{"formula": "amorphous InGaZnO4 generated with a cooling rate of 270 K/ps", "case": "In atom (bonded to 6 O; 2.18 Å from the defect) at an O vacancy (charge +2; the missing O was bonded to 1 In and 2 Ga; nearest metals Ga at 2.1 Å, In at 2.2 Å, Ga at 2.4 Å, Zn at 3.0 Å and Ga at 3.0 Å)", "xc": "r²SCAN", "remark": "such values missed their lab check, which had only other elements; a learned potential made the glass; includes a lasting rearrangement of the glass", "¹¹⁵In C_Q [MHz]": 95, "EFG tensor asymmetry": 0.14}